{"formula": "Th2S5", "sg": "Pbcn", "xc": "r2SCAN", "ε_inf": 10.1, "lattice contribution to the static dielectric constant": 16.9, "optical index n": 3.18, "Δn": 0.530, "optical reflectivity at photon energies below Eg": 0.272, "optical polarizability [Å³ per formula unit]": 27.0}
{"formula": "Rb3CrF7", "sg": "P4/mbm", "xc": "r2SCAN+U and HSE06", "ε_inf": 2.19, "lattice contribution to the static dielectric constant": 5.81, "optical index n": 1.48, "Δn": 0.024, "optical reflectivity at photon energies below Eg": 0.037, "optical polarizability [Å³ per formula unit]": 12.8}
{"formula": "huntite-type terbium iron borate", "xc": "r2SCAN+U and HSE06", "ε_inf": 3.85, "lattice contribution to the static dielectric constant": 11.6, "optical index n": 1.96, "Δn": 0.080, "optical reflectivity at photon energies below Eg": 0.105, "optical polarizability [Å³ per formula unit]": 23.2}
{"formula": "RhPS", "sg": "P213", "xc": "r2SCAN", "ε_inf": 15.6, "lattice contribution to the static dielectric constant": 2.67, "optical index n": 3.96, "Δn": 0.000, "optical reflectivity at photon energies below Eg": 0.356, "optical polarizability [Å³ per formula unit]": 9.00}
{"formula": "Sr4Te3Se", "sg": "P2/c", "xc": "HSE06", "ε_inf": 5.15, "optical index n": 2.27, "Δn": 0.002, "optical reflectivity at photon energies below Eg": 0.151, "optical polarizability [Å³ per formula unit]": 39.2}
{"formula": "AgCd2InS4", "sg": "I-42m", "xc": "HSE06", "ε_inf": 5.48, "optical index n": 2.34, "Δn": 0.012, "optical reflectivity at photon energies below Eg": 0.161, "optical polarizability [Å³ per formula unit]": 28.2}
{"formula": "half-Heusler ZrPdSn", "xc": "r2SCAN", "ε_inf": 18.3, "lattice contribution to the static dielectric constant": 4.04, "optical index n": 4.28, "Δn": 0.000, "optical reflectivity at photon energies below Eg": 0.386, "optical polarizability [Å³ per formula unit]": 13.1}
{"formula": "MgGa2GeN4", "sg": "I-42m", "xc": "r2SCAN", "ε_inf": 5.13, "lattice contribution to the static dielectric constant": 4.17, "optical index n": 2.27, "Δn": 0.033, "optical reflectivity at photon energies below Eg": 0.150, "optical polarizability [Å³ per formula unit]": 12.8}
{"formula": "Ag2SnSe2S", "sg": "Cmc21", "xc": "r2SCAN and r2SCAN+rVV10", "ε_inf": 9.41, "lattice contribution to the static dielectric constant": 2.95, "optical index n": 3.07, "Δn": 0.240, "optical reflectivity at photon energies below Eg": 0.258, "optical polarizability [Å³ per formula unit]": 27.5}
{"formula": "CdZnTeSe", "sg": "I212121", "xc": "r2SCAN and r2SCAN+rVV10", "ε_inf": 7.19, "lattice contribution to the static dielectric constant": 3.16, "optical index n": 2.68, "Δn": 0.029, "optical reflectivity at photon energies below Eg": 0.209, "optical polarizability [Å³ per formula unit]": 18.1}
{"formula": "holmium pentaphosphide", "sg": "P21/m", "xc": "r2SCAN", "ε_inf": 11.6, "lattice contribution to the static dielectric constant": 1.94, "optical index n": 3.41, "Δn": 0.185, "optical reflectivity at photon energies below Eg": 0.299, "optical polarizability [Å³ per formula unit]": 22.5}
{"formula": "LaAs3O9", "sg": "C2221", "xc": "r2SCAN", "ε_inf": 3.00, "optical index n": 1.73, "Δn": 0.080, "optical reflectivity at photon energies below Eg": 0.072, "optical polarizability [Å³ per formula unit]": 19.3, "highest LO frequency of the IR-active modes [1/cm]": 1027}
{"formula": "Y2SnF8", "sg": "C2/m", "xc": "HSE06", "ε_inf": 2.81, "optical index n": 1.68, "Δn": 0.059, "optical reflectivity at photon energies below Eg": 0.064, "optical polarizability [Å³ per formula unit]": 12.8}
{"formula": "InGaF4", "sg": "Cmcm", "xc": "r2SCAN", "ε_inf": 3.03, "optical index n": 1.74, "Δn": 0.164, "optical reflectivity at photon energies below Eg": 0.073, "optical polarizability [Å³ per formula unit]": 9.13, "highest LO frequency of the IR-active modes [1/cm]": 597}
{"formula": "silver copper sulfide", "sg": "Pnma", "xc": "HSE06", "ε_inf": 8.20, "optical index n": 2.86, "Δn": 0.247, "optical reflectivity at photon energies below Eg": 0.233, "optical polarizability [Å³ per formula unit]": 9.00}
{"formula": "SnGeF6", "sg": "Fm-3m", "xc": "HSE06", "ε_inf": 2.24, "optical index n": 1.50, "Δn": 0.000, "optical reflectivity at photon energies below Eg": 0.040, "optical polarizability [Å³ per formula unit]": 10.3}
{"formula": "Pb3GeO5", "sg": "P21", "xc": "HSE06", "ε_inf": 4.76, "optical index n": 2.18, "Δn": 0.100, "optical reflectivity at photon energies below Eg": 0.138, "optical polarizability [Å³ per formula unit]": 20.6}
{"formula": "La2MnZrS6", "sg": "P21/c", "xc": "r2SCAN and HSE06", "ε_inf": 7.20, "lattice contribution to the static dielectric constant": 18.8, "optical index n": 2.68, "Δn": 0.096, "optical reflectivity at photon energies below Eg": 0.209, "optical polarizability [Å³ per formula unit]": 36.5}
{"formula": "Sr3CaSn4O12", "sg": "Pm", "xc": "r2SCAN", "ε_inf": 3.98, "lattice contribution to the static dielectric constant": 12.1, "optical index n": 1.99, "Δn": 0.008, "optical reflectivity at photon energies below Eg": 0.110, "optical polarizability [Å³ per formula unit]": 31.1}
{"formula": "Sn5O2(PO4)2", "sg": "P-1", "xc": "HSE06", "ε_inf": 3.78, "optical index n": 1.94, "Δn": 0.076, "optical reflectivity at photon energies below Eg": 0.103, "optical polarizability [Å³ per formula unit]": 34.2}
{"formula": "SrCa(CO3)2", "sg": "Pmc21", "xc": "HSE06", "ε_inf": 2.61, "optical index n": 1.62, "Δn": 0.129, "optical reflectivity at photon energies below Eg": 0.055, "optical polarizability [Å³ per formula unit]": 10.3}
{"formula": "Sr3Sn2VO9", "sg": "C2/m", "xc": "HSE06", "ε_inf": 4.18, "optical index n": 2.04, "Δn": 0.061, "optical reflectivity at photon energies below Eg": 0.118, "optical polarizability [Å³ per formula unit]": 23.5}
{"formula": "Bi2Te2S", "sg": "R3m", "xc": "HSE06", "ε_inf": 18.7, "optical index n": 4.32, "Δn": 1.062, "optical reflectivity at photon energies below Eg": 0.390, "optical polarizability [Å³ per formula unit]": 32.4}
{"formula": "Ba2TmRuO6", "sg": "Fm-3m", "xc": "r2SCAN and HSE06", "ε_inf": 5.03, "lattice contribution to the static dielectric constant": 19.2, "optical index n": 2.24, "Δn": 0.000, "optical reflectivity at photon energies below Eg": 0.147, "optical polarizability [Å³ per formula unit]": 19.5}
{"formula": "strontium metavanadate", "sg": "P-31m", "xc": "HSE06", "ε_inf": 5.17, "optical index n": 2.27, "Δn": 0.629, "optical reflectivity at photon energies below Eg": 0.151, "optical polarizability [Å³ per formula unit]": 15.9}
{"formula": "BaMgBiF", "sg": "P4/nmm", "xc": "HSE06", "ε_inf": 7.23, "optical index n": 2.69, "Δn": 0.510, "optical reflectivity at photon energies below Eg": 0.210, "optical polarizability [Å³ per formula unit]": 17.0}
{"formula": "AlSiO3", "sg": "P-31m", "xc": "r2SCAN", "ε_inf": 2.95, "lattice contribution to the static dielectric constant": 3.77, "optical index n": 1.72, "Δn": 0.019, "optical reflectivity at photon energies below Eg": 0.070, "optical polarizability [Å³ per formula unit]": 5.05}
{"formula": "MgAlO(PO4)", "sg": "P21/c", "xc": "r2SCAN", "ε_inf": 2.44, "lattice contribution to the static dielectric constant": 2.95, "optical index n": 1.56, "Δn": 0.015, "optical reflectivity at photon energies below Eg": 0.048, "optical polarizability [Å³ per formula unit]": 7.50}
{"formula": "Ge2TeS2", "sg": "Cc", "xc": "HSE06", "ε_inf": 6.00, "optical index n": 2.45, "Δn": 0.510, "optical reflectivity at photon energies below Eg": 0.177, "optical polarizability [Å³ per formula unit]": 24.3}
{"formula": "HP2-silicon disulfide", "xc": "r2SCAN", "ε_inf": 4.46, "lattice contribution to the static dielectric constant": 1.60, "optical index n": 2.11, "Δn": 0.105, "optical reflectivity at photon energies below Eg": 0.128, "optical polarizability [Å³ per formula unit]": 8.73}
{"formula": "RbTbCdTe3", "sg": "Cmcm", "xc": "r2SCAN and r2SCAN+rVV10", "ε_inf": 6.23, "lattice contribution to the static dielectric constant": 6.06, "optical index n": 2.50, "Δn": 0.408, "optical reflectivity at photon energies below Eg": 0.183, "optical polarizability [Å³ per formula unit]": 32.0}
{"formula": "Ba2ZnSbN", "sg": "P21/m", "xc": "r2SCAN and r2SCAN+rVV10", "ε_inf": 8.65, "lattice contribution to the static dielectric constant": 13.1, "optical index n": 2.94, "Δn": 0.678, "optical reflectivity at photon energies below Eg": 0.243, "optical polarizability [Å³ per formula unit]": 24.2}